DFT results

Compound	Symmetry	Case	Method	Strong-absorption edge at α = 10 × 10⁴ cm⁻¹ [eV]	Power reflection coefficient at 589 nm [%]	Real part of the complex refractive index at 589 nm	Extinction coefficient k at 589 nm	Real part of the complex refractive index at 193 nm	Extinction coefficient k at 193 nm
InB3N2P2	Pmm2	+3% biaxial strain in the (010) plane	HSE06 hybrid DFT	1.239	32.92	3.095	1.298	2.277	0.671
AgBC4N4	P-43m	+0.8% (001) biaxial strain	HSE12	6.602	4.830	1.563	0.000	2.049	0.003
ZnPb3O4	Amm2	-	GW (G₀W₀@r²SCAN)	2.399	23.33	2.846	0.234	2.015	1.349
Cu2C2N2SeS	P3m1	-	DFT (PBEsol)	3.052	20.38	2.646	0.019	1.967	0.756